DFT results

compound; system; functional; remark; total energy relative to the wurtzite-structure film [meV per formula unit]
layered hexagonal Al0.75Sc0.25N doped with 16.7 cat% Y, held flat; pinned to the wurtzite polymorph's (0001) surface mesh, biaxial in-plane strain of +1%, cation disorder from a single Al28Sc12Y8N48 SQS; r2SCAN+rVV10; not checked against measurements; 185.1
GaN, layered hexagonal structure, planar layers (constrained); εxx = εyy = -1% referred to the wurtzite phase's (0001) plane; r²SCAN; not checked against measurements; 628.0
layered hexagonal (held flat) AlN with In on 8.33% of the cation sites; clamped to the wurtzite phase's (0001) plane at -2% biaxial strain, one quasi-random Al44In4N48 cell; r²SCAN; not checked against measurements; 640.0
layered hexagonal AlN doped with 33.3 cat% Lu, held flat; pinned to the wurtzite polymorph's (0001) surface mesh, biaxial in-plane strain of +3%, cation disorder from a single Al32Lu16N48 SQS; r²SCAN; not checked against measurements; 164.3
Mg-Ta co-doped h-BN-like AlN (16.7% Mg, 8.33% Ta of cation sites), constrained to be planar; pinned to the wurtzite polymorph's (0001) surface mesh, biaxial in-plane strain of -2%, cation disorder from a single Al36Mg8Ta4N48 SQS; LDA; not checked against measurements; 444.2
layered hexagonal (held flat) ZnO with Mg on 33.3% of the cation sites; clamped to the wurtzite phase's (0001) plane at 0% biaxial strain, one quasi-random Zn32Mg16O48 cell; r²SCAN; not checked against measurements; 204.1
layered hexagonal GaN doped with 16.7 cat% B, held flat; pinned to the wurtzite polymorph's (0001) surface mesh, biaxial in-plane strain of -2%, cation disorder from a single Ga40B8N48 SQS; r²SCAN; not checked against measurements; 425.2
layered hexagonal GaN doped with 16.7 cat% Gd, held flat; pinned to the wurtzite polymorph's (0001) surface mesh, biaxial in-plane strain of -1%, cation disorder from a single Ga40Gd8N48 SQS; r2SCAN+rVV10; not checked against measurements; 501.6
layered hexagonal ZnO doped with 16.7 cat% Mg, held flat; pinned to the wurtzite polymorph's (0001) surface mesh, biaxial in-plane strain of 0%, cation disorder from a single Zn40Mg8O48 SQS; HSE06 on r2SCAN+rVV10 geometries; not checked against measurements; 260.6
layered hexagonal GaN doped with 41.7 cat% Sc, held flat; pinned to the wurtzite polymorph's (0001) surface mesh, biaxial in-plane strain of +3%, cation disorder from a single Ga28Sc20N48 SQS; r²SCAN; not checked against measurements; 127.9
layered hexagonal AlN doped with 33.3 cat% In, held flat; pinned to the wurtzite polymorph's (0001) surface mesh, biaxial in-plane strain of +1%, cation disorder from a single Al32In16N48 SQS; r2SCAN+rVV10; not checked against measurements; 457.1
layered hexagonal (held flat) GaN with Lu on 16.7% of the cation sites; clamped to the wurtzite phase's (0001) plane at -3% biaxial strain, one quasi-random Ga40Lu8N48 cell; LDA; not checked against measurements; 578.2
layered hexagonal (held flat) ZnO with Mg on 50% of the cation sites; clamped to the wurtzite phase's (0001) plane at +2% biaxial strain, one quasi-random Zn24Mg24O48 cell; PBEsol; not checked against measurements; 73.4
layered hexagonal Al0.75Sc0.25N doped with 16.7 cat% La, held flat; pinned to the wurtzite polymorph's (0001) surface mesh, biaxial in-plane strain of -2%, cation disorder from a single Al28Sc12La8N48 SQS; r2SCAN+rVV10; not checked against measurements; 381.8
layered hexagonal Al0.67Sc0.33N doped with 8.33 cat% La, held flat; pinned to the wurtzite polymorph's (0001) surface mesh, biaxial in-plane strain of 0%, cation disorder from a single Al28Sc16La4N48 SQS; HSE06 on r2SCAN+rVV10 geometries; not checked against measurements; 302.4
layered hexagonal GaN doped with 33.3 cat% Y, held flat; pinned to the wurtzite polymorph's (0001) surface mesh, biaxial in-plane strain of +3%, cation disorder from a single Ga32Y16N48 SQS; HSE06 on r2SCAN+rVV10 geometries; not checked against measurements; 226.6
layered hexagonal AlN doped with 8.33 cat% Lu, held flat; pinned to the wurtzite polymorph's (0001) surface mesh, biaxial in-plane strain of +3%, cation disorder from a single Al44Lu4N48 SQS; r²SCAN; not checked against measurements; 204.1
layered hexagonal (held flat) GaN with La on 33.3% of the cation sites; clamped to the wurtzite phase's (0001) plane at +1% biaxial strain, one quasi-random Ga32La16N48 cell; r2SCAN+rVV10; not checked against measurements; 301.4
Zn-Si co-doped h-BN-like AlN (8.33% Zn, 8.33% Si of cation sites), constrained to be planar; pinned to the wurtzite polymorph's (0001) surface mesh, biaxial in-plane strain of +3%, cation disorder from a single Al40Zn4Si4N48 SQS; PBEsol; not checked against measurements; 215.8
layered hexagonal AlN doped with 8.33 cat% Gd, held flat; pinned to the wurtzite polymorph's (0001) surface mesh, biaxial in-plane strain of -3%, cation disorder from a single Al44Gd4N48 SQS; r2SCAN+rVV10; not checked against measurements; 645.6
layered hexagonal AlN doped with 16.7 cat% Y, held flat; pinned to the wurtzite polymorph's (0001) surface mesh, biaxial in-plane strain of 0%, cation disorder from a single Al40Y8N48 SQS; r2SCAN+rVV10; not checked against measurements; 399.2